Simulation summary

rev-vdW-DF2 predicts that atomic N on CH2CHCH2-precovered Rh(111) (3.0 CH2CHCH2/nm²) (supercell area of 1.01 nm²) (remark: this method missed its lab check on clean surfaces) has a formation energy w.r.t. NH3(g) + H2(g) of 0.39 eV and an E_ads − E_ads(clean surface), positive if weaker of 0.04 eV.
optB88-vdW//rev-vdW-DF2 gives CH2CCH/HfN(100) with mixed Hf/N termination (remark: the same calculation in rev-vdW-DF2 missed its lab check) a formation energy w.r.t. CH4(g) + H2(g) of 3.07 eV.